[DFT (PBEsol)] gray tin (Sn), +1.6% biaxial strain in the (110) plane: electronic density of states near the Fermi level (within about 0.2 eV) = 0.084 states/eV per atom, VRH shear modulus G = 21.33 GPa, Young's modulus (Voigt–Reuss–Hill average) = 53.89 GPa, energy relative to the unstrained structure = 3.745 meV atom⁻¹, average in-plane normal stress (+ tensile, − compressive) = 1.210 GPa, VRH Poisson's ratio = 0.263 [lab value: unstrained Sn (I41/amd): Poisson's ratio 0.34 (298 K); unstrained Sn (tetragonal (white tin), I41/amd): Young's modulus 53 GPa; unstrained Sn (β (tetragonal), I41/amd): shear modulus 20.6 GPa]
[r2SCAN meta-GGA] C15 LaMg2 [Fd-3m]: electronic density of states near the Fermi level (within about 0.2 eV) = 0.788 states/eV per atom
[DFT (PBEsol)] Zr [Fm-3m, #225]: electronic density of states near the Fermi level (within about 0.2 eV) = 1.424 states/eV per atom, mean Fermi velocity ⟨v_F⟩ = 5.082 10⁵ m/s, VRH shear modulus G = 32.40 GPa, Young's modulus (Voigt–Reuss–Hill average) = 87.34 GPa, c11 = 120.6 GPa, c12 = 83.35 GPa [lab value: Zr (P63/mmc): shear modulus 34.8 GPa, Young's modulus 94.5 GPa]
[PBE+SOC] AlB2-type NbB2 [P6/mmm]: electronic density of states near the Fermi level (within about 0.2 eV) = 0.343 states/eV per atom, mean Fermi velocity ⟨v_F⟩ = 8.172 10⁵ m/s
[DFT (PBE)] SnCu2Pd [P-6m2, #187]: electronic density of states near the Fermi level (within about 0.2 eV) = 0.467 states/eV per atom, mean Fermi velocity ⟨v_F⟩ = 7.340 10⁵ m/s
[LAK] Al3CuCo [P3m1, #156]: electronic density of states near the Fermi level (within about 0.2 eV) = 0.250 states/eV per atom
[DFT (PBE)] fcc Pt, +2.4% biaxial strain in the (001) plane: electronic density of states near the Fermi level (within about 0.2 eV) = 1.875 states/eV per atom, mean Fermi velocity ⟨v_F⟩ = 4.051 10⁵ m/s, energy relative to the unstrained structure = 11.63 meV atom⁻¹, average in-plane normal stress (+ tensile, − compressive) = 4.453 GPa
[DFT (PBE)] B1 CdO, +1.6% uniaxial strain along [111]: electronic density of states near the Fermi level (within about 0.2 eV) = 0.040 states/eV per atom
[revPBE] Mo2WNb [Fm-3m, #225]: electronic density of states near the Fermi level (within about 0.2 eV) = 0.492 states/eV per atom
[DFT (PBEsol)] Nb2ZrC [P63/mmc]: electronic density of states near the Fermi level (within about 0.2 eV) = 1.010 states/eV per atom
[DFT (PBEsol)] Mo2GeSi [Fm-3m, #225]: electronic density of states near the Fermi level (within about 0.2 eV) = 1.139 states/eV per atom, mean Fermi velocity ⟨v_F⟩ = 4.423 10⁵ m/s, unscreened plasma energy averaged over polarisation directions = 7.825 eV, direction-averaged resistivity scaling figure of merit (ρ_0λ) = 4.285 10⁻¹⁶ Ω m²
[DFT (PBE)] TiP-type ZrAs [P63/mmc, #194], at 8 GPa: electronic density of states near the Fermi level (within about 0.2 eV) = 0.295 states/eV per atom